{"formula": "TiTaPt2AlCu3", "sg": "Pmm2", "xc": "EAM (force field)", "remark": "doubtful: it relaxed to a cell whose proportions differ from the given one's by over 8%", "K0 [GPa]": 152}
{"formula": "ZnInGaSe3Te", "sg": "P1", "case": "P1 order with 67% unlike pairs", "xc": "PET-OMat-S (machine-learned potential)", "K0 [GPa]": 31}
{"formula": "MnNi7 intermetallic", "sg": "P-6m2", "xc": "PET-OMat-S (machine-learned potential)", "K0 [GPa]": 178}
{"formula": "La2Au2AlInGa4", "sg": "Pmm2", "xc": "GGA-PBEsol", "K0 [GPa]": 88}
{"formula": "CrFe2Ni5", "sg": "I4/mmm", "xc": "GGA-PBEsol", "remark": "doubtful", "K0 [GPa]": 212}
{"formula": "Ta3PdIr2 intermetallic", "sg": "P4/mmm", "xc": "GGA-PBEsol", "K0 [GPa]": 269}
{"formula": "CdSnGePAs", "sg": "P1", "xc": "r²SCAN", "K0 [GPa]": 58}
{"formula": "InGaBi2 intermetallic", "sg": "P-4m2", "xc": "SevenNet-l3i5 (machine-learned potential)", "K0 [GPa]": 38}
{"formula": "Cd3Hg2S4Se", "sg": "I-4m2", "xc": "Stillinger-Weber (force field)", "K0 [GPa]": 60}
{"formula": "ZrMo3 intermetallic", "sg": "Fm-3m", "case": "constrained to the TiMo3 lattice", "xc": "GGA-PBEsol", "K0 [GPa]": 296}
{"formula": "Ni5Au3 intermetallic", "sg": "Cmmm", "xc": "SevenNet-0 (machine-learned potential)", "K0 [GPa]": 175}
{"formula": "TiMo15 intermetallic", "sg": "Pm-3m", "xc": "EAM (force field)", "K0 [GPa]": 249}
{"formula": "Sc6SnGeTe4", "sg": "C2/m", "xc": "SevenNet-l3i5 (machine-learned potential)", "K0 [GPa]": 46}
{"formula": "NaTlGeF6", "sg": "F-43m", "xc": "PET-MAD-S 1.6 (machine-learned potential)", "K0 [GPa]": 35}
{"formula": "Cr4TlGa intermetallic", "sg": "P4/nmm", "xc": "PET-OMat-S (machine-learned potential)", "remark": "doubtful: it relaxed to a cell whose proportions differ from the given one's by over 8%", "K0 [GPa]": 49}
{"formula": "ScAl3S4F4", "sg": "P3m1", "case": "constrained to the Al3GaS4F4 lattice", "xc": "HSE06+D3", "K0 [GPa]": 33}
{"formula": "V3Ta2Al intermetallic", "sg": "P4/mmm", "xc": "r²SCAN", "K0 [GPa]": 176}
{"formula": "SrMgGa4 intermetallic", "sg": "P-6m2", "xc": "r²SCAN", "K0 [GPa]": 51}
{"formula": "Ti3Ni4 intermetallic", "sg": "I4/mmm", "xc": "r²SCAN", "K0 [GPa]": 161}
{"formula": "Ni4Ag5", "sg": "I4/mmm", "xc": "GGA-PBEsol", "K0 [GPa]": 148}
{"formula": "calcium hafnium nitride CaHfN2", "sg": "Imma", "case": "P-1-type ordering", "xc": "PET-OMat-S (machine-learned potential)", "K0 [GPa]": 173}
{"formula": "Ru4SiGe", "sg": "Pmn21", "xc": "r²SCAN", "K0 [GPa]": 266}
{"formula": "SrAu3Ga", "sg": "P4/nmm", "xc": "GGA-PBEsol", "K0 [GPa]": 81}
{"formula": "SrCoCuZn intermetallic", "sg": "R3m", "xc": "GGA-PBEsol", "remark": "doubtful: the cell is unstable against strain in DFT", "K0 [GPa]": 66}